First-principles data

crystal  method  energy relative to the diamond structure [meV/atom]
hexagonal close-packed Sn  GFN1-xTB (tight binding)  -1190